r2SCAN-D4/SMD//B3LYP-D4 with 12 explicit outer waters predicts that the aqueous equilibrium [Cu(H2O)6]²⁺ + C4H4O5²⁻ ⇌ [Cu(C4H4O5)(H2O)5] + H2O (ligand, in any protonation state: L-malate) (remark: the same calculation in ωB97M-V/SMD missed its lab check; the method's mean absolute error on like measurements is 1.9 log units) has a log10 of the binding constant at 25 °C of 9.2.
DLPNO-CCSD(T)/CBS//B3LYP-D4 plus ωB97M-V/SMD solvation with no outer waters gives the aqueous equilibrium [BiF(H2O)7]²⁺ + F⁻ ⇌ [BiF2(H2O)5]⁺ + 2 H2O (remark: the same calculation in ωB97M-V/SMD missed its lab check; the method's mean absolute error on like measurements is 9.5 log units) a log10 of the binding constant at 25 °C of 22.1.
r2SCAN-D4/SMD//B3LYP-D4 with no outer waters gives the aqueous equilibrium [Cu(H2O)4]⁺ + C6H5N3 ⇌ [Cu(C6H5N3)(H2O)2]⁺ + 2 H2O (ligand, in any protonation state: benzotriazole) (remark: the same calculation in ωB97M-V/SMD missed its lab check; the method's mean absolute error on like measurements is 8.8 log units) a log10 of the binding constant at 25 °C of 7.4.
PBE0-D3(BJ)/SMD//B3LYP-D4 with 12 explicit outer waters predicts that the aqueous equilibrium [Ce(H2O)8]³⁺ + C4H4O6²⁻ ⇌ [Ce(C4H4O6)(H2O)6]⁺ + 2 H2O (ligand, in any protonation state: L-tartrate) (remark: the same calculation in ωB97M-V/SMD missed its lab check; the method's mean absolute error on like measurements is 2.2 log units) has a log10 of the binding constant at 25 °C of 4.6.
r2SCAN-D4/SMD//B3LYP-D4 with 12 explicit outer waters predicts that the aqueous equilibrium [Cu(H2O)6]²⁺ + C2H6O2 ⇌ [Cu(C2H6O2)(H2O)5]²⁺ + H2O (ligand, in any protonation state: ethylene glycol) (remark: the same calculation in ωB97M-V/SMD missed its lab check; the method's mean absolute error on like measurements is 1.9 log units; a species often fell apart among outer waters) has a log10 of the binding constant at 25 °C of -0.8.
ωB97M-V/SMD//B3LYP-D4 with no outer waters gives the complex formation equilibrium NH2OH + [Ru(H2O)6]²⁺ ⇌ [Ru(NH2OH)(H2O)5]²⁺ + H2O in aqueous medium (ligand, in any protonation state: hydroxylamine) (remark: this method missed its lab check; the method's mean absolute error on like measurements is 8.1 log units) a log10 of the binding constant at 25 °C of 9.1 and a standard Gibbs energy of reaction at 25 °C of -52.2 kJ/mol.
ωB97M-V/SMD//B3LYP-D4 with no outer waters predicts that the aqueous equilibrium [Al(H2O)6]³⁺ + C6H12NO4⁻ ⇌ [Al(C6H13NO4)(OH)(H2O)4]²⁺ + H2O (ligand, in any protonation state: bicinate) (remark: this method missed its lab check; the method's mean absolute error on like measurements is 8.1 log units) has a log10 of the binding constant at 25 °C of 19.9 and a standard Gibbs energy of reaction at 25 °C of -113.8 kJ/mol.
PBE0-D3(BJ)/SMD//B3LYP-D4 with no outer waters gives the aqueous equilibrium [Ru(H2O)6]³⁺ + C2H3O3⁻ ⇌ [Ru(C2H3O3)(H2O)4]²⁺ + 2 H2O (ligand, in any protonation state: glycolate) (remark: the same calculation in ωB97M-V/SMD missed its lab check; the method's mean absolute error on like measurements is 8.8 log units) a log10 of the binding constant at 25 °C of 14.4.
PBE0-D3(BJ)/SMD//B3LYP-D4 with no outer waters predicts that the aqueous equilibrium [Co(H2O)6]²⁺ + C2H4NO2⁻ ⇌ [Co(C2H4NO2)(H2O)4]⁺ + 2 H2O (ligand, in any protonation state: glycinate) (remark: the same calculation in ωB97M-V/SMD missed its lab check; the method's mean absolute error on like measurements is 8.8 log units) has a log10 of the binding constant at 25 °C of 13.8.
DLPNO-CCSD(T)/CBS//B3LYP-D4 plus ωB97M-V/SMD solvation with no outer waters predicts that the aqueous complexation of the [Ag(H2O)5]⁺ cation by the C2H2N3⁻ anion to produce [Ag(C2H2N3)(H2O)] + 4 H2O (ligand, in any protonation state: 1,2,4-triazole) (remark: the same calculation in ωB97M-V/SMD missed its lab check; the method's mean absolute error on like measurements is 9.5 log units; a structure keeps a stray imaginary mode) has a log10 of the binding constant at 25 °C of 14.2.
r2SCAN-D4/SMD//B3LYP-D4 with no outer waters gives the aqueous equilibrium [In(H2O)6]³⁺ + C3H3NS ⇌ [In(C3H3NS)(H2O)5]³⁺ + H2O (ligand, in any protonation state: thiazole) (remark: the same calculation in ωB97M-V/SMD missed its lab check; the method's mean absolute error on like measurements is 8.8 log units) a log10 of the binding constant at 25 °C of 1.5.
ωB97M-V/SMD//B3LYP-D4 with no outer waters predicts that the solution-phase equilibrium C2H3O2⁻ + [Pt(H2O)4]²⁺ ⇌ [Pt(C2H3O2)(H2O)3]⁺ + H2O (solvent: water) (ligand, in any protonation state: acetate) (remark: this method missed its lab check; the method's mean absolute error on like measurements is 8.1 log units) has a log10 of the binding constant at 25 °C of 15.4 and a standard Gibbs energy of reaction at 25 °C of -87.8 kJ/mol.
ωB97M-V/SMD//B3LYP-D4 with 12 explicit outer waters plus a DLPNO-CCSD(T) correction found without them gives the reaction of [Zn(H2O)6]²⁺ with C4H2O4²⁻ in water to give [Zn(C4H2O4)(H2O)5] and H2O (ligand, in any protonation state: maleate) (remark: the same calculation in ωB97M-V/SMD missed its lab check; the method's mean absolute error on like measurements is 2.3 log units) a log10 of the binding constant at 25 °C of 5.8.
LC-ωPBE-D3(BJ)/SMD//B3LYP-D4 with no outer waters predicts that the aqueous ligand substitution [InF4(H2O)2]⁻ + F⁻ → [InF5(H2O)]²⁻ + H2O (remark: the same calculation in ωB97M-V/SMD missed its lab check; the method's mean absolute error on like measurements is 8.8 log units) has a log10 of the binding constant at 25 °C of 10.1.
r2SCAN-D4/SMD//B3LYP-D4 with no outer waters gives the aqueous equilibrium [Zn(SO4)(H2O)5] + SO4²⁻ ⇌ [Zn(SO4)2(H2O)4]²⁻ + H2O (ligand, in any protonation state: sulfate) (remark: the same calculation in ωB97M-V/SMD missed its lab check; the method's mean absolute error on like measurements is 8.8 log units) a log10 of the binding constant at 25 °C of 8.3.
r2SCAN-D4/SMD//B3LYP-D4 with no outer waters predicts that the complex formation equilibrium C3H4N2 + [Hg(H2O)6]²⁺ ⇌ [Hg(C3H4N2)(H2O)5]²⁺ + H2O in aqueous medium (ligand, in any protonation state: imidazole) (remark: the same calculation in ωB97M-V/SMD missed its lab check; the method's mean absolute error on like measurements is 8.8 log units) has a log10 of the binding constant at 25 °C of 7.9.
r2SCAN-D4/SMD//B3LYP-D4 with no outer waters gives the displacement of one H2O from aqueous [ZrCl(H2O)7]³⁺ by Cl⁻ to form [ZrCl2(H2O)6]²⁺ (remark: the same calculation in ωB97M-V/SMD missed its lab check; the method's mean absolute error on like measurements is 8.8 log units) a log10 of the binding constant at 25 °C of 9.7.
PBE0-D3(BJ)/SMD//B3LYP-D4 with no outer waters gives the solution-phase equilibrium C2H3O2⁻ + [Cd(H2O)7]²⁺ ⇌ [Cd(C2H3O2)(H2O)6]⁺ + H2O (solvent: water) (ligand, in any protonation state: acetate) (remark: the same calculation in ωB97M-V/SMD missed its lab check; the method's mean absolute error on like measurements is 8.8 log units) a log10 of the binding constant at 25 °C of 5.2.
PBE0-D3(BJ)/SMD//B3LYP-D4 with no outer waters predicts that Fe(CN)2(H2O)4(aq) + CN⁻ = Fe(CN)3(H2O)3⁻ + H2O (ligand, in any protonation state: cyanide) (remark: the same calculation in ωB97M-V/SMD missed its lab check; the method's mean absolute error on like measurements is 8.8 log units; a species may have a lower form) has a log10 of the binding constant at 25 °C of 6.9.
ωB97M-V/C-PCM//B3LYP-D4 with no outer waters gives the formation of [Ru(CN)(H2O)5]²⁺ from [Ru(H2O)6]³⁺ and CN⁻ in aqueous solution with release of H2O (ligand, in any protonation state: cyanide) (remark: the same calculation in ωB97M-V/SMD missed its lab check) a log10 of the binding constant at 25 °C of 29.9.
ωB97M-V/C-PCM//B3LYP-D4 with no outer waters predicts that Cu(CH2N5)(H2O)(aq) + CH2N5⁻ = Cu(CH2N5)2⁻ + H2O (ligand, in any protonation state: 5-aminotetrazolate) (remark: the same calculation in ωB97M-V/SMD missed its lab check) has a log10 of the binding constant at 25 °C of 8.8.
ωB97M-V/SMD//B3LYP-D4 with 12 explicit outer waters plus a DLPNO-CCSD(T) correction found without them predicts that the complex formation equilibrium NH3 + [Ru(NH3)5(H2O)]²⁺ ⇌ [Ru(NH3)6]²⁺ + H2O in aqueous medium (remark: the same calculation in ωB97M-V/SMD missed its lab check; the method's mean absolute error on like measurements is 2.3 log units) has a log10 of the binding constant at 25 °C of 5.5.
PBE0-D3(BJ)/SMD//B3LYP-D4 with 12 explicit outer waters gives the aqueous equilibrium [In(H2O)6]³⁺ + C2O4²⁻ ⇌ [In(C2O4)(H2O)4]⁺ + 2 H2O (ligand, in any protonation state: oxalate) (remark: the same calculation in ωB97M-V/SMD missed its lab check; the method's mean absolute error on like measurements is 2.2 log units) a log10 of the binding constant at 25 °C of 11.8.
LC-ωPBE-D3(BJ)/SMD//B3LYP-D4 with no outer waters predicts that the aqueous equilibrium [Co(H2O)6]²⁺ + C2H4O7P2⁴⁻ ⇌ [Co(C2H4O7P2)(H2O)4]²⁻ + 2 H2O (ligand, in any protonation state: 1-hydroxyethane-1,1-diphosphonate) (remark: the same calculation in ωB97M-V/SMD missed its lab check; the method's mean absolute error on like measurements is 8.8 log units) has a log10 of the binding constant at 25 °C of 29.7.